Computed values

rhombohedral La9ScAl4S21 (space group R3) by r2SCAN meta-GGA -> energy of formation -2.18 eV per atom
SnGeSeS (space group Pmc21) by r2SCAN+rVV10 -> energy of formation -0.37 eV per atom
cubic Li2Sc2O (space group Fd-3m) by r2SCAN+rVV10 -> energy of formation -1.11 eV per atom
trigonal SnNb6Se8 (space group P-3) by r2SCAN meta-GGA -> energy of formation -0.90 eV per atom
Al5AsP4 (space group Cmc21) by r2SCAN+rVV10 -> energy of formation -0.70 eV per atom
monoclinic Pb3Ga4Al6GeO20 (space group C2/m) by r2SCAN meta-GGA -> energy of formation -2.47 eV per atom
rhombohedral Ir4GaGe3 (space group R3) by r2SCAN+rVV10 -> energy of formation -0.21 eV per atom
hexagonal ScHf3 (space group P63/mmc) by r2SCAN meta-GGA -> energy of formation 0.01 eV per atom
hexagonal Mo2SiAs (space group P-6m2) by DFT (PBEsol) -> energy of formation -0.34 eV per atom
rhombohedral PtTe (space group R-3m) by r2SCAN+rVV10 -> energy of formation -0.37 eV per atom
La3Bi2ThHO3 (space group Pmm2) by HSE06 hybrid DFT -> energy of formation -2.39 eV per atom
monoclinic Nb2VMo2ReAl2 (space group C2) by r2SCAN meta-GGA -> energy of formation -0.30 eV per atom